First-principles data

Formula, Case, Functional, Remark, "Mean O 1s binding-energy shift of the 11 sites coordinated by 1 In and 3 Zn, referenced to the mean for O in the defect-free film [eV]", "Mean shift in O 1s core-electron binding energy (ΔCEBE) across the 7 sites whose first coordination shell is 4 Zn, measured from the O average in the defect-free film [eV]"
amorphous In-Zn oxide (In:Zn = 1:3), O atom (of those within 4 Å) whose 1s level changes most at an O vacancy (charge 0), HSE06 ΔSCF on r2SCAN geometries, not checked against measurements; a learned potential made the glass; most sites may ionize in a larger cell; some sites aren't minima in HSE06; some sites include a lasting rearrangement of the glass, 0.07, 0.03